monoclinic Mg2VO3 [C2/m, no. 12], neutral Mg-on-vanadium antisite (Mg_V), 48-atom supercell, referenced to the pure elements
functional: HSE06
remark: doubtful: it includes the strain energy of another functional's geometry
ΔEf: 1.09 eV

trigonal Hf3VAl2C2 [P3m1, no. 156], neutral vanadium vacancy (Vac_V), 32-atom supercell, referenced to the pure elements
functional: HSE06
remark: doubtful: it includes the strain energy of another functional's geometry
ΔEf: 3.84 eV

Nb3WC4 [R-3m], (11-20) surface, 4.7 Å film
functional: HSE12
E_vac − EF: 4.11 eV

L12 NbRu3
functional: HSE06
DOS within ~0.4 eV of EF: 0.868 states/eV per atom

monoclinic Y6Rh5Ga [C2/m, no. 12], neutral Ga-on-Rh antisite (Ga_Rh) (site 3 of 3), supercell size: 24 atoms
functional: PBEsol
DOS within ~0.4 eV of EF: 0.559 states/eV per atom

cubic CuGaGe [F-43m, no. 216]
functional: PET-MAD-S 1.6 (machine-learned potential)
volume: 16.3 Å3/atom

rhombohedral La2Pd6P [R-3m, no. 166], (0001) surface, 22.6 Å thick film
functional: OFR2
remark: doubtful: it includes the strain energy of another functional's geometry
surface energy per unit area: 1.06 J/m2

tetragonal FeBiO4 [I4_1md, no. 109]
functional: r2SCAN
DOS within ~0.4 eV of EF: 0.151 states/eV per atom
spin polarization around the Fermi energy: -7.82 %
largest local spin magnetic moment μ_spin: 2.885 Bohr magnetons

cubic MnRuIrGe [F-43m, no. 216], (110) surface, 8.5 Å thick film
functional: HSE06
DOS within ~0.2 eV of EF: 0.412 states/eV per atom
spin polarization around the Fermi energy: 24.67 %
largest local spin magnetic moment μ_spin: 4.342 Bohr magnetons

hexagonal IrB [P-6m2, no. 187], C substituting for B (C_B), 1 out of 18
functional: r2SCAN
ΔE_sub: 2.69 eV

orthorhombic Ti2ZnAl3 [Cmmm, no. 65], (100) surface, 3.8 Å thick film
functional: vdW-DF3-opt1
remark: doubtful: it includes the strain energy of another functional's geometry
surface energy per unit area: 2.00 J/m2

cubic AgSnSb [F-43m, no. 216], (110) surface, 9.5 Å thick film
functional: HSE06
E_vac − EF: 4.55 eV

tetragonal ZrRh2Cu [P4/mmm, no. 123], neutral Zr vacancy (V_Zr), supercell size: 32 atoms
functional: PBEsol
DOS within ~0.4 eV of EF: 0.954 states/eV per atom

GdNbO4 [P2/c]
functional: PBEsol
ρ: 7.027 g/cm³
mean NN distance: 1.974 angstrom
length of lattice vector a: 5.138 angstrom
unit cell dimension b: 5.456 angstrom
cell parameter along the c axis: 5.329 angstrom
lattice angle β of the conventional cell: 96.36 degrees

beta-Ti3Au [Pm-3n], Pb substituting for Ti, 1 in 24
functional: PET-OMat-S (machine-learned potential)
ΔE_sub: 1.02 eV

LiGaSi2O6 clinopyroxene [C2/c, no. 15], (001) surface, 9.9 Å thick film
functional: HISS
ionisation energy: 8.11 eV

tetragonal HfGaAl2 [I4/mmm, no. 139]
functional: r2SCAN
DOS within ~0.4 eV of EF: 0.282 states/eV per atom

Fe2Co3, (0001) thin film, film thickness ~8 Å, {111}-oriented with respect to the parent cubic axes, Ni in place of the outermost Co
functional: PBEsol+DMFT
maximum long-time d-shell magnetic moment in the paramagnetic phase: 2.578 Bohr magnetons
instantaneous d-shell moment (maximum over sites): 2.779 Bohr magnetons

tetragonal Hf2CoGe2 [P4/mbm, no. 127]
functional: PBEsol
remark: without LO-TO splitting
highest Γ-point phonon frequency: 281 cm^-1

monoclinic VIr2Te6 [C2/m, no. 12]
functional: r2SCAN
mean separation ⟨d⟩ between tellurium and its 3 closest neighbors: 2.687 angstrom

rhombohedral Sc4PdZnAl2 [R-3m, no. 166], neutral Zn-on-Sc antisite (Zn_Sc) (next to 4 Al, 3 Pd and 1 Zn), 32-atom supercell, referenced to the pure elements
functional: PBEsol
ΔEf: 0.68 eV

monoclinic Ba3Sr3Bi2SbCl3 [Cm, no. 8]
functional: PBEsol
volume: 36.3 Å3/atom

orthorhombic Nb2W2Mo [Fmm2, no. 42], (110) surface, 6.5 Å thick film
functional: AM05
remark: doubtful: it includes the strain energy of another functional's geometry
surface energy per unit area: 3.52 J/m2

tetragonal Fe5PtPd3Ni [P4mm, no. 99]
functional: PBEsol
C13: 157.6 GPa
C33: 303.9 GPa
C44: 123.3 GPa
largest local spin magnetic moment μ_spin: 2.927 Bohr magnetons
Poisson's ratio (Voigt–Reuss–Hill average): 0.296
longitudinal sound speed in the polycrystalline material: 5.511 km/s

quadruple perovskite BiMn7O12 [Cm, no. 8], neutral Mn vacancy (V_Mn) (site 3 of 5), supercell size: 40 atoms
functional: PBEsol
DOS within ~0.4 eV of EF: 0.270 states/eV per atom
spin polarization around the Fermi energy: 43.02 %
total spin moment per cell: 48.98 Bohr magnetons
largest local spin magnetic moment μ_spin: 3.471 Bohr magnetons

Cs2MoBr6 [Fm-3m], Al substituting for Mo, 1 in 4
functional: r2SCAN
DOS within ~0.4 eV of EF: 0.378 states/eV per atom
spin polarization around the Fermi energy: 72.13 %
total spin moment per cell: 5 Bohr magnetons
largest local spin magnetic moment μ_spin: 1.409 Bohr magnetons

tetragonal YRh2As2 [P4/nmm, no. 129], (100) surface, 4.2 Å thick film
functional: HSE06
remark: doubtful: it includes the strain energy of another functional's geometry
surface energy per unit area: 1.10 J/m2

orthorhombic BaZnOS [Pca2_1, no. 29], neutral S vacancy (V_S), 32-atom supercell, referenced to the pure elements
functional: r2SCAN
ΔEf: 3.75 eV

tetragonal BaMgAg2In [I-4m2, no. 119], (100) surface, 6.8 Å thick film
functional: PBEsol
remark: doubtful
DOS within ~0.2 eV of EF: 0.464 states/eV per atom

A15 Fe [Pm-3n], (001) surface, 7.2 Å film
functional: EAM (force field)
surface energy per unit area: 2.19 J/m2
experimental value: Fe (bcc, Im-3m): mean surface energy = 2.1 J/m²

Ca4GeS5, (100) film, about 9 Å thick (on the ordered crystal's own axes), with Cd for the outermost Ca
functional: HSEsol
ionisation energy: 5.47 eV

Y2IrRh3Ge4 [C222]
functional: HSE12s
DOS within ~0.4 eV of EF: 0.311 states/eV per atom